First-principles data

wurtzite gallium nitride [P63mc], F–Mn complex (FN–MnGa), charge +1, spin 5/2, about Cs symmetry, nucleus: F with 3 Ga at 2.14 to 2.22 Å and 1 Mn at 2.29 Å, part of the defect, 2.29 Å from the atom with the most spin / hybrid DFT (HSE06) (remark: in a test radical the isotropic part was over 25% off the all-electron value) / isotropic ¹⁹F hyperfine coupling a 55.9 MHz / axial ¹⁹F hyperfine coupling b (A∥ = a + 2b) 8.58 MHz
ZrSiO4 [I41/amd], F on O's site next to N on O's site, charge +1, spin 1/2, about Cs symmetry, nucleus: F with 1 Si at 1.66 Å and 2 Zr at 2.34 to 2.61 Å, part of the defect, 2.61 Å from the atom with the most spin / PBEsol on HSE06 geometries (remark: in a test radical the isotropic part was over 25% off the all-electron value) / isotropic ¹⁹F hyperfine coupling a -11.8 MHz / axial ¹⁹F hyperfine coupling b (A∥ = a + 2b) 2.21 MHz
bixbyite In2O3 [Ia-3], Zn on In's site next to interstitial F, charge -1, spin 1/2, on the In site with 6 O at a mean 2.18 Å, about C1 symmetry, nucleus: F with 2 In at 2.13 to 2.15 Å and 1 O at 2.34 Å, part of the defect, 2.34 Å from the atom with the most spin / r2SCAN on HSE06 geometries (remark: in a test radical the isotropic part was over 25% off the all-electron value) / isotropic ¹⁹F hyperfine coupling a 122 MHz / axial ¹⁹F hyperfine coupling b (A∥ = a + 2b) 119 MHz
rutile tin dioxide [P42/mnm], F–Ga complex (FO–GaSn), charge +1, spin 1/2, about Cs symmetry, nucleus: F with 2 Sn at 2.14 to 2.15 Å and 1 Ga at 2.36 Å, part of the defect, 3.17 Å from the atom with the most spin / hybrid DFT (HSE06) (remark: in a test radical the isotropic part was over 25% off the all-electron value) / isotropic ¹⁹F hyperfine coupling a -4.06 MHz / axial ¹⁹F hyperfine coupling b (A∥ = a + 2b) 1.28 MHz
monoclinic hafnium oxide [P21/c], F–In complex (FO–InHf), charge +1, spin 1/2, on the O site with 3 Hf at a mean 2.08 Å, about C1 symmetry, nucleus: F with 2 Hf at 2.13 to 2.15 Å and 1 In at 2.38 Å, part of the defect, 2.8 Å from the atom with the most spin / DD-PBE0 on HSE06 geometries / isotropic ¹⁹F hyperfine coupling a -2.33 MHz / axial ¹⁹F hyperfine coupling b (A∥ = a + 2b) 4.14 MHz / net spin on the atom (in its Voronoi cell) 0.000 electrons
baddeleyite (zirconia), F–Si complex (FO–SiZr), charge 0, spin 1/2, on the O site with 4 Zr at a mean 2.21 Å, about C1 symmetry, nucleus: F with 3 Zr at 2.21 to 2.33 Å and 1 O at 2.48 Å, part of the defect, 2.76 Å from the atom with the most spin / hybrid DFT (HSE06) (remark: this charge is never the stable one; in a test radical the isotropic part was over 25% off the all-electron value) / isotropic ¹⁹F hyperfine coupling a 282 MHz / axial ¹⁹F hyperfine coupling b (A∥ = a + 2b) 31.7 MHz
A-lanthanum oxide, F–Sr complex (FO–SrLa), charge +1, spin 1/2, on the O site with 6 La at a mean 2.73 Å, about C1 symmetry, nucleus: F with 5 La at 2.79 to 2.83 Å, 1 Sr at 2.82 Å and 6 O at 3.05 to 3.18 Å, part of the defect, 3.98 Å from the atom with the most spin / hybrid DFT (HSE06) (remark: a lower, rearranged state exists; in a test radical the isotropic part was over 25% off the all-electron value) / isotropic ¹⁹F hyperfine coupling a -0.57 MHz / axial ¹⁹F hyperfine coupling b (A∥ = a + 2b) 0.85 MHz
4H-silicon carbide, S–F complex (S_C–F_i), 4H polytype, charge 0, spin 1/2, on the hexagonal site of C, about Cs symmetry, nucleus: F with 3 Si at 1.88 to 1.95 Å, part of the defect, 4.38 Å from the atom with the most spin / r2SCAN on HSE06 geometries (remark: probably depends on the cell's size; in a test radical the isotropic part was over 25% off the all-electron value) / isotropic ¹⁹F hyperfine coupling a 4.70 MHz / axial ¹⁹F hyperfine coupling b (A∥ = a + 2b) 2.94 MHz